r²SCAN+rVV10 predicts that wurtzite-type AlN with zinc substituted on 16.7% and hafnium on 16.7% of the cation sites ((0001) film, 0% epitaxial strain, one Al32Zn8Hf8N48 SQS supercell) has an Al effective coordination number of 3.9, a mean bond distance of Al to its bonded neighbours of 1.898 Å, a Zn effective coordination number of 3.9, a mean bond distance of Zn to its bonded neighbours of 2.036 Å, a Hf effective coordination number of 4.0 and a mean bond distance of Hf to its bonded neighbours of 2.043 Å. r²SCAN+rVV10 predicts that Al-doped monoclinic Hf0.5Zr0.5O2 (P21/c) with Al on 6.25% of cation sites and charge-compensating vacancies on 1.56% of O sites (lattice-matched to the polar phase's (001) plane under -3% biaxial strain, own minimum-energy orientation, cation disorder from a single Hf15Zr15Al2O63 SQS) has an Al effective coordination number of 5.3, a mean bond distance of Al to its bonded neighbours of 1.911 Å, a Hf effective coordination number of 6.5, a mean bond distance of Hf to its bonded neighbours of 2.099 Å, a Zr effective coordination number of 6.4 and a mean bond distance of Zr to its bonded neighbours of 2.104 Å. r²SCAN+rVV10 predicts that NaCl-type AlN with 8.33% Ca and 8.33% Si substitution on the cation sublattice (σ = 0, single SQS configuration, Al40Ca4Si4N48) has an Al effective coordination number of 5.8, a mean bond distance of Al to its bonded neighbours of 2.032 Å, a Si effective coordination number of 5.8, a mean bond distance of Si to its bonded neighbours of 1.947 Å, a Ca effective coordination number of 6.0 and a mean bond distance of Ca to its bonded neighbours of 2.222 Å. r²SCAN+rVV10 gives monoclinic HfO2 of space group P21/c doped with Al (6.25% of cation sites) and Ce (3.12% of cation sites), compensated by vacancies on 1.56% of O sites (σ = 0, single SQS configuration, Hf29Al2CeO63) an Al effective coordination number of 5.2, a mean bond distance of Al to its bonded neighbours of 1.931 Å, a Hf effective coordination number of 6.6, a mean bond distance of Hf to its bonded neighbours of 2.121 Å, a Ce effective coordination number of 6.5 and a mean bond distance of Ce to its bonded neighbours of 2.248 Å. r²SCAN+rVV10 predicts that wurtzite Al0.67Sc0.33N with Ca on 6.25% of the cation sites and compensating vacancies on 2.08% of the N sites (σ = 0, single SQS configuration, Al29Sc16Ca3N47) has an Al effective coordination number of 3.9, a mean bond distance of Al to its bonded neighbours of 1.906 Å, a Sc effective coordination number of 4.0, a mean bond distance of Sc to its bonded neighbours of 2.089 Å, a Ca effective coordination number of 3.8 and a mean bond distance of Ca to its bonded neighbours of 2.298 Å. r²SCAN+rVV10 gives hexagonal wurtzite Al0.67Sc0.33N with a cation-site Zn fraction of 2.08% and an anion-site O fraction of 2.08% (σ = 0, single SQS configuration, Al31Sc16ZnN47O) an Al effective coordination number of 4.0, a mean bond distance of Al to its bonded neighbours of 1.905 Å, a Sc effective coordination number of 4.0, a mean bond distance of Sc to its bonded neighbours of 2.073 Å, a Zn effective coordination number of 3.9 and a mean bond distance of Zn to its bonded neighbours of 2.039 Å. r²SCAN+rVV10 gives NaCl-type AlN with 6.25% Zn and 2.08% Mo substitution on the cation sublattice (σ = 0, single SQS configuration, Al44Zn3MoN48) an Al effective coordination number of 5.9, a mean bond distance of Al to its bonded neighbours of 2.023 Å, a Zn effective coordination number of 5.9, a mean bond distance of Zn to its bonded neighbours of 2.116 Å, a Mo effective coordination number of 5.7 and a mean bond distance of Mo to its bonded neighbours of 2.006 Å. r²SCAN+rVV10 predicts that the tetragonal (P42/nmc) phase of HfO2 doped with Al on 6.25% of cation sites, with 1.56% of the O sites vacant for charge compensation (lattice-matched to the polar phase's (111) plane under -2% biaxial strain, own minimum-energy orientation, cation disorder from a single Hf30Al2O63 SQS) (remark: the tetragonal cell is distorted, and is tetragonal only on average) has an Al effective coordination number of 4.0, a mean bond distance of Al to its bonded neighbours of 1.787 Å, a Hf effective coordination number of 6.5, a mean bond distance of Hf to its bonded neighbours of 2.118 Å, an O effective coordination number of 3.2 and a mean bond distance of O to its bonded neighbours of 2.092 Å. r²SCAN+rVV10 predicts that (Al, H) co-doped anatase TiO2 (2 Al_Ti + 2 H_i in 8 f.u.) (most stable of the configurations tested, unstressed, P21 space group) (remark: not checked against measurements) has an effective coordination number (ECoN) of Al of 5.8, a largest aluminum shift from the ideal position of 0.09 Å, a largest oxygen shift from the ideal position of 0.51 Å, an average H–ligand bond length of 0.986 Å, a minimum first-shell bond length R_min of H of 0.986 Å and an effective coordination number (ECoN) of H of 1. r²SCAN+rVV10 gives Pca2₁ ZrO2 with 6.25% Al on cation sites, compensated by vacancies on 1.56% of O sites ((001) film, 0% epitaxial strain, one Zr30Al2O63 SQS supercell) an Al effective coordination number of 5.0, a mean bond distance of Al to its bonded neighbours of 1.894 Å, a Zr effective coordination number of 6.5, a mean bond distance of Zr to its bonded neighbours of 2.137 Å, an O effective coordination number of 3.2 and a mean bond distance of O to its bonded neighbours of 2.118 Å. r²SCAN+rVV10 gives zinc-blende Al0.67Sc0.33N co-doped with 2.08% Be on the cation sublattice and 2.08% O on the anion sublattice (σ = 0, single SQS configuration, Al31Sc16BeN47O) an Al effective coordination number of 4.0, a mean bond distance of Al to its bonded neighbours of 1.907 Å, a Sc effective coordination number of 4.0, a mean bond distance of Sc to its bonded neighbours of 2.072 Å, a Be effective coordination number of 3.0 and a mean bond distance of Be to its bonded neighbours of 1.716 Å. r²SCAN+rVV10 gives calcium and vanadium co-doped zinc blende AlN, 4.17 at.% Ca and 2.08 at.% V on the cation sublattice (σ = 0, single SQS configuration, Al45Ca2VN48) an Al effective coordination number of 4.0, a mean bond distance of Al to its bonded neighbours of 1.894 Å, a V effective coordination number of 4.0, a mean bond distance of V to its bonded neighbours of 1.823 Å, a Ca effective coordination number of 4.0 and a mean bond distance of Ca to its bonded neighbours of 2.206 Å. r²SCAN+rVV10 predicts that the tetragonal (P42/nmc) phase of Hf0.75Zr0.25O2 doped with Al on 12.5% of cation sites, with 3.12% of the O sites vacant for charge compensation (σ = 0, single SQS configuration, Hf21Zr7Al4O62) (remark: the tetragonal cell is distorted, and is tetragonal only on average) has an Al effective coordination number of 4.5, a mean bond distance of Al to its bonded neighbours of 1.842 Å, a Hf effective coordination number of 6.4, a mean bond distance of Hf to its bonded neighbours of 2.117 Å, a Zr effective coordination number of 6.7 and a mean bond distance of Zr to its bonded neighbours of 2.152 Å. r²SCAN+rVV10 predicts that wurtzite AlN with Mg on 18.8% of the cation sites and compensating vacancies on 6.25% of the N sites (σ = 0, single SQS configuration, Al39Mg9N45) has an Al effective coordination number of 3.9, a mean bond distance of Al to its bonded neighbours of 1.886 Å, a Mg effective coordination number of 3.2, a mean bond distance of Mg to its bonded neighbours of 2.011 Å, a N effective coordination number of 3.9 and a mean bond distance of N to its bonded neighbours of 1.901 Å. r²SCAN+rVV10 predicts that layered hexagonal (held flat) AlN with Sc on 33.3% of the cation sites (clamped to the wurtzite phase's (0001) plane at -2% biaxial strain, one quasi-random Al32Sc16N48 cell) has an Al effective coordination number of 3.2, a mean bond distance of Al to its bonded neighbours of 1.806 Å, a Sc effective coordination number of 4.1, a mean bond distance of Sc to its bonded neighbours of 2.006 Å, a N effective coordination number of 3.2 and a mean bond distance of N to its bonded neighbours of 1.853 Å. r²SCAN+rVV10 gives wurtzite Al0.75Sc0.25N with Mg on 12.5% of the cation sites and compensating vacancies on 4.17% of the N sites (σ = 0, single SQS configuration, Al30Sc12Mg6N46) an Al effective coordination number of 3.9, a mean bond distance of Al to its bonded neighbours of 1.894 Å, a Mg effective coordination number of 3.6, a mean bond distance of Mg to its bonded neighbours of 2.044 Å, a Sc effective coordination number of 3.8 and a mean bond distance of Sc to its bonded neighbours of 2.078 Å. r²SCAN+rVV10 gives antipolar orthorhombic (Pbca) HfO2 with Al on 12.5% of the cation sites and compensating vacancies on 3.12% of the O sites, with the dopants filling adjacent cation planes in turn, normal to the polar phase's c axis (Hf28Al4O62 supercell, zero stress) an Al effective coordination number of 5.2, a mean bond distance of Al to its bonded neighbours of 1.918 Å, a Hf effective coordination number of 6.7, a mean bond distance of Hf to its bonded neighbours of 2.125 Å, an O effective coordination number of 3.3 and a mean bond distance of O to its bonded neighbours of 2.093 Å. r²SCAN+rVV10 gives monoclinic HfO2 of space group P21/c doped with Al (12.5% of cation sites) and Si (6.25% of cation sites), compensated by vacancies on 3.12% of O sites (σ = 0, single SQS configuration, Hf26Al4Si2O62) an Al effective coordination number of 4.8, a mean bond distance of Al to its bonded neighbours of 1.871 Å, a Hf effective coordination number of 6.3, a mean bond distance of Hf to its bonded neighbours of 2.103 Å, a Si effective coordination number of 4.4 and a mean bond distance of Si to its bonded neighbours of 1.701 Å. r²SCAN+rVV10 gives Al0.83Sc0.17N in the flat-layer P6_3/mmc-type hexagonal structure (planarity imposed), 4.17% of cation sites occupied by Y (σ = 0, single SQS configuration, Al38Sc8Y2N48) an Al effective coordination number of 4.5, a mean bond distance of Al to its bonded neighbours of 1.968 Å, an Y effective coordination number of 4.9, a mean bond distance of Y to its bonded neighbours of 2.186 Å, a Sc effective coordination number of 4.9 and a mean bond distance of Sc to its bonded neighbours of 2.095 Å. r²SCAN+rVV10 gives silicon-doped wurtzite Al0.75Sc0.25N (6.25% of the cation sites) with 2.08% compensating cation vacancies ((0001) film, -3% epitaxial strain, one Al32Sc12Si3N48 SQS supercell) an Al effective coordination number of 3.9, a mean bond distance of Al to its bonded neighbours of 1.874 Å, a Sc effective coordination number of 4.0, a mean bond distance of Sc to its bonded neighbours of 2.049 Å, a Si effective coordination number of 3.9 and a mean bond distance of Si to its bonded neighbours of 1.755 Å. r²SCAN+rVV10 gives layered hexagonal (held flat) Al0.75Sc0.25N with Be on 12.5% of the cation sites and compensating vacancies on 4.17% of the N sites (stress-free, one quasi-random Al30Sc12Be6N46 cell) an Al effective coordination number of 4.4, a mean bond distance of Al to its bonded neighbours of 1.947 Å, a Be effective coordination number of 3.4, a mean bond distance of Be to its bonded neighbours of 1.817 Å, a Sc effective coordination number of 4.8 and a mean bond distance of Sc to its bonded neighbours of 2.102 Å. r²SCAN+rVV10 gives wurtzite-type AlN with zinc substituted on 8.33% and titanium on 8.33% of the cation sites ((0001) film, +1% epitaxial strain, one Al40Zn4Ti4N48 SQS supercell) an Al effective coordination number of 4.0, a mean bond distance of Al to its bonded neighbours of 1.898 Å, a Zn effective coordination number of 4.0, a mean bond distance of Zn to its bonded neighbours of 2.038 Å, a Ti effective coordination number of 3.9 and a mean bond distance of Ti to its bonded neighbours of 1.930 Å. r²SCAN+rVV10 predicts that Al0.67Sc0.33N (wurtzite), Ga content 16.7% of cation sites ((0001) film, -2% epitaxial strain, one Al24Sc16Ga8N48 SQS supercell) has an Al effective coordination number of 4.0, a mean bond distance of Al to its bonded neighbours of 1.891 Å, a Sc effective coordination number of 4.0, a mean bond distance of Sc to its bonded neighbours of 2.058 Å, a Ga effective coordination number of 4.0 and a mean bond distance of Ga to its bonded neighbours of 1.949 Å. r²SCAN+rVV10 predicts that wurtzite Al0.67Sc0.33N with Y on 8.33% of the cation sites ((0001) film at -2% biaxial strain, one quasi-random Al28Sc16Y4N48 cell) has an Al effective coordination number of 4.0, a mean bond distance of Al to its bonded neighbours of 1.902 Å, a Sc effective coordination number of 4.0, a mean bond distance of Sc to its bonded neighbours of 2.071 Å, an Y effective coordination number of 4.0 and a mean bond distance of Y to its bonded neighbours of 2.198 Å. r²SCAN+rVV10 predicts that hexagonal wurtzite Al0.67Sc0.33N with a cation-site Hf fraction of 4.17% and an anion-site C fraction of 4.17% (σ = 0, single SQS configuration, Al30Sc16Hf2C2N46) has an Al effective coordination number of 4.0, a mean bond distance of Al to its bonded neighbours of 1.915 Å, a Sc effective coordination number of 4.0, a mean bond distance of Sc to its bonded neighbours of 2.085 Å, a Hf effective coordination number of 4.3 and a mean bond distance of Hf to its bonded neighbours of 2.092 Å. r²SCAN+rVV10 gives ZrO2:Al,F (antipolar Pbca, Al = 12.5% of cations, F = 6.25% of anions) (σ = 0, single SQS configuration, Zr28Al4O60F4) an Al effective coordination number of 4.9, a mean bond distance of Al to its bonded neighbours of 1.895 Å, a Zr effective coordination number of 6.7, a mean bond distance of Zr to its bonded neighbours of 2.140 Å, an O effective coordination number of 3.3 and a mean bond distance of O to its bonded neighbours of 2.103 Å. r²SCAN+rVV10 predicts that Al-doped monoclinic Hf0.5Zr0.5O2 (P21/c) with Al on 12.5% of cation sites and charge-compensating vacancies on 3.12% of O sites (lattice-matched to the polar phase's (001) plane under 0% biaxial strain, own minimum-energy orientation, cation disorder from a single Hf14Zr14Al4O62 SQS) has an Al effective coordination number of 5.4, a mean bond distance of Al to its bonded neighbours of 1.918 Å, a Hf effective coordination number of 6.4, a mean bond distance of Hf to its bonded neighbours of 2.111 Å, a Zr effective coordination number of 6.5 and a mean bond distance of Zr to its bonded neighbours of 2.129 Å. r²SCAN+rVV10 gives zinc-blende Al0.75Sc0.25N co-doped with 4.17% Zn on the cation sublattice and 4.17% O on the anion sublattice (σ = 0, single SQS configuration, Al34Sc12Zn2N46O2) an Al effective coordination number of 4.0, a mean bond distance of Al to its bonded neighbours of 1.904 Å, a Sc effective coordination number of 4.0, a mean bond distance of Sc to its bonded neighbours of 2.060 Å, a Zn effective coordination number of 3.7 and a mean bond distance of Zn to its bonded neighbours of 2.018 Å. r²SCAN+rVV10 predicts that wurtzite AlN doped with O (12.5% of anion sites), charge-compensated by cation vacancies (4.17% of cation sites) (Al46N42O6 supercell, zero stress) has an Al effective coordination number of 4.0, a mean bond distance of Al to its bonded neighbours of 1.876 Å, a N effective coordination number of 4.0, a mean bond distance of N to its bonded neighbours of 1.885 Å, an O effective coordination number of 2.8 and a mean bond distance of O to its bonded neighbours of 1.802 Å. r²SCAN+rVV10 predicts that sphalerite-type AlN with Ga occupying 16.7% of the cation sublattice (σ = 0, single SQS configuration, Al40Ga8N48) has an Al effective coordination number of 4.0, a mean bond distance of Al to its bonded neighbours of 1.890 Å, a Ga effective coordination number of 4.0, a mean bond distance of Ga to its bonded neighbours of 1.944 Å, a N effective coordination number of 4.0 and a mean bond distance of N to its bonded neighbours of 1.898 Å. r²SCAN+rVV10 gives monoclinic Hf0.5Zr0.5O2 of space group P21/c doped with La (3.12% of cation sites) and Al (3.12% of cation sites), compensated by vacancies on 1.56% of O sites (σ = 0, single SQS configuration, Hf15Zr15LaAlO63) an Al effective coordination number of 5.5, a mean bond distance of Al to its bonded neighbours of 1.963 Å, an O effective coordination number of 3.4 and a mean bond distance of O to its bonded neighbours of 2.128 Å. r²SCAN+rVV10 gives wurtzite AlN with Sc on 8.33% of the cation sites ((0001) film at +3% biaxial strain, one quasi-random Al44Sc4N48 cell) an Al effective coordination number of 4.0, a mean bond distance of Al to its bonded neighbours of 1.920 Å, a Sc effective coordination number of 4.1, a mean bond distance of Sc to its bonded neighbours of 2.092 Å, a N effective coordination number of 3.9 and a mean bond distance of N to its bonded neighbours of 1.929 Å.